- TaNb2VN4 (space group P3m1): PET-MAD-S 1.6 (machine-learned potential) VRH shear modulus G 219.3 GPa, Young's modulus (Voigt–Reuss–Hill average) 522.7 GPa, second-order elastic constant C$_{11}$ 546.4 GPa, second-order elastic constant C$_{12}$ 144.7 GPa, second-order elastic constant C$_{13}$ 112.7 GPa, second-order elastic constant C$_{33}$ 723.1 GPa
- MgHg$_{2}$Se$_{2}$Te (space group #36): DFT-PBEsol VRH shear modulus G 13.17 GPa, Young's modulus (Voigt–Reuss–Hill average) 36.02 GPa, Poisson's ratio from the Hill-averaged bulk and shear moduli 0.367, isotropic aggregate V$_{P}$ 3.080 km s⁻¹, shear sound speed (polycrystalline) 1.410 km s⁻¹, Debye temperature from elastic wave velocities 152.8 K
- CdMg$_{3}$O$_{4}$ (space group #65): DFT-PBEsol VRH shear modulus G 92.07 GPa, Young's modulus (Voigt–Reuss–Hill average) 230.4 GPa, Poisson's ratio from the Hill-averaged bulk and shear moduli 0.251, isotropic aggregate V$_{P}$ 7.454 km s⁻¹, shear sound speed (polycrystalline) 4.296 km s⁻¹
- Cd$_{4}$SnSiO$_{8}$ (space group #216): DFT-PBEsol VRH shear modulus G 38.37 GPa, Young's modulus (Voigt–Reuss–Hill average) 106.0 GPa, second-order elastic constant C$_{11}$ 198.1 GPa, second-order elastic constant C$_{12}$ 124.5 GPa, second-order elastic constant C$_{44}$ 39.45 GPa
- CsRb$_{3}$Pd$_{2}$H$_{8}$ (space group #81): DFT-PBEsol VRH shear modulus G 5.99 GPa, Young's modulus (Voigt–Reuss–Hill average) 15.71 GPa, ω$_{max}$(Γ) of the simulation cell 1871 1/cm, mixing enthalpy with respect to P42/mnm Cs$_{2}$PdH$_{4}$ and P42/mnm Rb$_{2}$PdH$_{4}$ 2.282 meV/atom, Poisson's ratio from the Hill-averaged bulk and shear moduli 0.310, isotropic aggregate V$_{P}$ 2.527 km s⁻¹
- SrCa$_{3}$Zn$_{2}$ (space group #99): PET-OMat-S (machine-learned potential) VRH shear modulus G 14.29 GPa, Young's modulus (Voigt–Reuss–Hill average) 35.18 GPa, second-order elastic constant C$_{11}$ 43.45 GPa, second-order elastic constant C$_{12}$ 10.13 GPa, second-order elastic constant C$_{13}$ 14.17 GPa, second-order elastic constant C$_{33}$ 32.75 GPa
- Ti2N2O (space group I4/mmm): PET-MAD-S 1.6 (machine-learned potential) VRH shear modulus G 44.35 GPa, Young's modulus (Voigt–Reuss–Hill average) 121.9 GPa, second-order elastic constant C$_{11}$ 192.0 GPa, second-order elastic constant C$_{12}$ 168.1 GPa, second-order elastic constant C$_{13}$ 116.0 GPa, second-order elastic constant C$_{33}$ 275.4 GPa
- Cu2Al2Te3Se (space group C2): PET-MAD-S 1.6 (machine-learned potential) VRH shear modulus G 24.44 GPa, Young's modulus (Voigt–Reuss–Hill average) 63.92 GPa, ω$_{max}$(Γ) of the simulation cell 332.4 1/cm, Poisson's ratio from the Hill-averaged bulk and shear moduli 0.308, isotropic aggregate V$_{P}$ 4.130 km s⁻¹, shear sound speed (polycrystalline) 2.177 km s⁻¹
- IrSnS (space group #14): SevenNet-0+D3(BJ) (machine-learned potential) VRH shear modulus G 32.73 GPa, Young's modulus (Voigt–Reuss–Hill average) 90.82 GPa, Poisson's ratio from the Hill-averaged bulk and shear moduli 0.388, isotropic aggregate V$_{P}$ 4.173 km s⁻¹, shear sound speed (polycrystalline) 1.789 km s⁻¹, Debye temperature from elastic wave velocities 227.3 K
- Ba3MgTe4 (space group Pm-3m): DFT-PBEsol VRH shear modulus G 17.35 GPa, Young's modulus (Voigt–Reuss–Hill average) 44.43 GPa, ω$_{max}$(Γ) of the simulation cell 124.7 1/cm, Poisson's ratio from the Hill-averaged bulk and shear moduli 0.281, isotropic aggregate V$_{P}$ 3.360 km s⁻¹, shear sound speed (polycrystalline) 1.856 km s⁻¹
- LiScAgAl (space group #216): HSE12s VRH shear modulus G 52.09 GPa, Young's modulus (Voigt–Reuss–Hill average) 127.5 GPa, second-order elastic constant C$_{11}$ 114.0 GPa, second-order elastic constant C$_{12}$ 58.61 GPa, second-order elastic constant C$_{44}$ 79.39 GPa, Poisson's ratio from the Hill-averaged bulk and shear moduli 0.224
- CdZn$_{6}$Te$_{7}$ (space group #160): Stillinger-Weber (force field) VRH shear modulus G 20.24 GPa, Young's modulus (Voigt–Reuss–Hill average) 53.55 GPa, second-order elastic constant C$_{11}$ 81.77 GPa, second-order elastic constant C$_{12}$ 37.69 GPa, second-order elastic constant C$_{13}$ 34.00 GPa, second-order elastic constant C$_{33}$ 78.51 GPa
- Au$_{3}$NbS$_{3}$Te (space group #160): PET-OMat-S+D3(BJ) (machine-learned potential) VRH shear modulus G 17.38 GPa, Young's modulus (Voigt–Reuss–Hill average) 44.82 GPa, second-order elastic constant C$_{11}$ 60.64 GPa, second-order elastic constant C$_{12}$ 22.79 GPa, second-order elastic constant C$_{13}$ 27.23 GPa, second-order elastic constant C$_{33}$ 45.56 GPa
- Ni$_{5}$As (space group #65): DFT-r2SCAN (remark: doubtful) VRH shear modulus G 73.51 GPa, Young's modulus (Voigt–Reuss–Hill average) 195.8 GPa, Poisson's ratio from the Hill-averaged bulk and shear moduli 0.332, isotropic aggregate V$_{P}$ 5.604 km s⁻¹, shear sound speed (polycrystalline) 2.813 km s⁻¹, Debye temperature from elastic wave velocities 422.7 K
- MnRuPdAl (space group #216): PET-OMat-S (machine-learned potential) (remark: not the ground state) VRH shear modulus G 85.20 GPa, Young's modulus (Voigt–Reuss–Hill average) 220.1 GPa, second-order elastic constant C$_{11}$ 254.3 GPa, second-order elastic constant C$_{12}$ 136.8 GPa, second-order elastic constant C$_{44}$ 109.3 GPa, Poisson's ratio from the Hill-averaged bulk and shear moduli 0.291
- Ca$_{2}$AuZn$_{3}$ (space group #166): MACE-MPA-0 (machine-learned potential) VRH shear modulus G 25.45 GPa, Young's modulus (Voigt–Reuss–Hill average) 66.18 GPa, second-order elastic constant C$_{11}$ 91.93 GPa, second-order elastic constant C$_{12}$ 39.02 GPa, second-order elastic constant C$_{13}$ 38.09 GPa, second-order elastic constant C$_{33}$ 83.50 GPa